DFT results

According to r2SCAN, Mg3Co2 intermetallic (space group P4132, no. 213) has a maximum local magnetic moment of 1.76 μB, a saturation magnetic polarisation J_s of 0.47 T, an absolute value of the spin polarization at E_F of 23 % and an energy by which FM order is favored over the best competing order of 64 meV per magnetic atom.
According to r2SCAN, AuIrO4 (gold iridium oxide) (space group P-1, no. 2) has a maximum local magnetic moment of 0.62 μB, a saturation magnetic polarisation J_s of 0.00 T and an energy by which FM order is favored over the best competing order of -26 meV per magnetic atom.
According to r2SCAN, CoPd2Te2 (cobalt palladium telluride) (space group C2, no. 5) has a maximum local magnetic moment of 1.77 μB, a saturation magnetic polarisation J_s of 0.00 T, an absolute value of the spin polarization at E_F of 0.00 % and an energy by which FM order is favored over the best competing order of -44 meV per magnetic atom.
According to r²SCAN+rVV10, Co2FeRuS5 (cobalt iron ruthenium sulfide) (space group Pca21, no. 29) has a maximum local magnetic moment of 3.05 μB, a saturation magnetic polarisation J_s of 0.00 T and an energy by which FM order is favored over the best competing order of -129 meV per magnetic atom.
According to r2SCAN, Fe4Ni2Pt intermetallic (space group P4/mmm, no. 123) has a maximum local magnetic moment of 3.06 μB, a saturation magnetic polarisation J_s of 0.00 T, an absolute value of the spin polarization at E_F of 0.00 % and an energy by which FM order is favored over the best competing order of -15 meV per magnetic atom.
At the r²SCAN+rVV10 level, FeCuAsI (space group P21/c) shows a maximum local magnetic moment of 2.65 μB, a saturation magnetic polarisation J_s of 0.00 T, an absolute value of the spin polarization at E_F of 0.00 % and an energy by which FM order is favored over the best competing order of -121 meV per magnetic atom.
At the r2SCAN level, TiWSn2 intermetallic (space group P-3m1, no. 164) shows a maximum local magnetic moment of 0.86 μB, a saturation magnetic polarisation J_s of 0.02 T and an absolute value of the spin polarization at E_F of 12 %.
According to r2SCAN, LiMnSe2 (lithium manganese selenide) (space group Pnnm, no. 58) has a maximum local magnetic moment of 3.88 μB, a saturation magnetic polarisation J_s of 0.61 T and an energy by which FM order is favored over the best competing order of 30 meV per magnetic atom.
According to r2SCAN, Cd3IrO6 (cadmium iridium oxide) (space group P21/c, no. 14) has a maximum local magnetic moment of 1.08 μB, a saturation magnetic polarisation J_s of 0.00 T and an energy by which FM order is favored over the best competing order of -58 meV per magnetic atom.
According to r²SCAN+rVV10, CoGa2VTe6 (cobalt gallium vanadium telluride) (space group P2/m, no. 10) has a maximum local magnetic moment of 2.20 μB and an energy by which FM order is favored over the best competing order of -11 meV per magnetic atom.
According to r2SCAN, Al6ZnPd6Fe4Mg3 (space group Pmmm, no. 47) has a maximum local magnetic moment of 2.22 μB, a saturation magnetic polarisation J_s of 0.00 T, an absolute value of the spin polarization at E_F of 0.00 % and an energy by which FM order is favored over the best competing order of -41 meV per magnetic atom.
At the r²SCAN+U level, MnNi2GeO6 (space group Pna21, no. 33) shows a maximum local magnetic moment of 2.50 μB, a saturation magnetic polarisation J_s of 0.00 T and an energy by which FM order is favored over the best competing order of -16 meV per magnetic atom.
At the r2SCAN level, In2RuO6 (indium ruthenium oxide) (space group P212121, no. 19) (remark: the magnetic order is undecided) shows a maximum local magnetic moment of 1.06 μB, a saturation magnetic polarisation J_s of 0.21 T, an absolute value of the spin polarization at E_F of 100 % and an energy by which FM order is favored over the best competing order of 3 meV per magnetic atom.
According to r2SCAN, Y4B (yttrium boride) (space group P-31m, no. 162) (remark: the magnetic order is undecided) has a maximum local magnetic moment of 0.36 μB, a saturation magnetic polarisation J_s of 0.05 T, an absolute value of the spin polarization at E_F of 14 % and an energy by which FM order is favored over the best competing order of -4 meV per magnetic atom.
According to r2SCAN, MnZnAl2 (space group P4/mmm) has a maximum local magnetic moment of 3.07 μB, a saturation magnetic polarisation J_s of 0.61 T, an absolute value of the spin polarization at E_F of 4 % and an energy by which FM order is favored over the best competing order of 53.9 meV per magnetic atom.
At the r²SCAN+U level, CuMn3O4 (copper manganese oxide) (space group C2/m, no. 12) shows a maximum local magnetic moment of 3.91 μB, a saturation magnetic polarisation J_s of 0.00 T and an energy by which FM order is favored over the best competing order of -94 meV per magnetic atom.